Calculated properties

Q: What does HSE06 give for rhombohedral Y2Zn17 [R-3m, no. 166] (r2SCAN lattice parameters and atomic positions)?
A: The Sharvin conductance per unit area through the (0001) plane is 0.382 ×10¹⁵ S/m², the Sharvin conductance per unit area through the (10-10) plane is 0.372 ×10¹⁵ S/m², the Sharvin conductance per unit area through the (11-20) plane is 0.368 ×10¹⁵ S/m² and the Sharvin conductance per unit area through the (10-11) plane is 0.378 ×10¹⁵ S/m².